First-principles data

With r²SCAN, we obtain for near-interface oxygen vacancy in a-Al2O3/a-InGaZn4O7 (5.2 Å into the amorphous Al2O3 from interface 1, total charge +1, reaction: H in the O vacancy → the vacancy + H on a nearby anion) (remark: one path at one site in one model; more than one step, with one saddle converged; the products have a lower arrangement; only H's modes are counted, with one too many at the saddle; not checked against measurements) a zero-point correction to the forward barrier (with hydrogen) of 0.072 eV, a zero-point correction to the forward barrier (with deuterium) of 0.051 eV, a zero-point correction to the reverse barrier (with hydrogen) of 0.002 eV, a zero-point correction to the reverse barrier (with deuterium) of 0.002 eV, a zero-point correction to the reaction energy (with hydrogen) of 0.070 eV and a zero-point correction to the reaction energy (with deuterium) of 0.049 eV. Calculations on an O vacancy near the interface of amorphous SiO2 on amorphous InGaZnO4 (0.7 Å into the amorphous InGaZnO4 from interface 2, total charge +1, reaction: H in the O vacancy → the vacancy + H on a nearby anion) with r²SCAN (remark: one path at one site in one model; the reactants have a lower arrangement; the products have a lower arrangement; only H's modes are counted; not checked against measurements) yield a zero-point correction to the forward barrier (with hydrogen) of -0.086 eV, a zero-point correction to the forward barrier (with deuterium) of -0.061 eV, a zero-point correction to the reverse barrier (with hydrogen) of -0.168 eV, a zero-point correction to the reverse barrier (with deuterium) of -0.119 eV, a zero-point correction to the reaction energy (with hydrogen) of 0.083 eV and a zero-point correction to the reaction energy (with deuterium) of 0.059 eV. Calculations on a regular arsenic-arsenic bond near the interface of Al2O3 with the arsenic-terminated (001) face of In0.5Ga0.5As (1.2 Å into the In0.5Ga0.5As from interface 1, the upper As-terminated (001) face of In0.5Ga0.5As against Al2O3, total charge +1, reaction: among the atoms of As-H-As, a step that breaks As-As and As-H and forms As-As, O-H and Al-O) with r²SCAN (remark: one path at one site in one model; a more direct path may be much lower; more than one step, with one saddle converged; the products have a lower arrangement; only H's modes are counted; not checked against measurements) yield a zero-point correction to the forward barrier (with hydrogen) of -0.081 eV, a zero-point correction to the forward barrier (with deuterium) of -0.057 eV, a zero-point correction to the reverse barrier (with hydrogen) of -0.169 eV, a zero-point correction to the reverse barrier (with deuterium) of -0.119 eV, a zero-point correction to the reaction energy (with hydrogen) of 0.088 eV and a zero-point correction to the reaction energy (with deuterium) of 0.062 eV. Calculations on an N dangling bond (backed by three Ga) near the interface of Si3N4 on the polar faces of GaN (0.8 Å into the GaN from interface 2, the N face, (000-1), of GaN against Si3N4, total charge 0, reaction: N• + H2 → N-H + H) with r²SCAN (remark: one path at one site in one model; the released atom ends up bonded, not free; the start is hardly a minimum; the reactants have a lower arrangement; the products have a lower arrangement; only H's modes are counted, with one too many at the saddle; not checked against measurements) yield a zero-point correction to the forward barrier (with hydrogen) of -0.019 eV, a zero-point correction to the forward barrier (with deuterium) of -0.014 eV, a zero-point correction to the reverse barrier (with hydrogen) of -0.286 eV, a zero-point correction to the reverse barrier (with deuterium) of -0.202 eV, a zero-point correction to the reaction energy (with hydrogen) of 0.267 eV and a zero-point correction to the reaction energy (with deuterium) of 0.189 eV.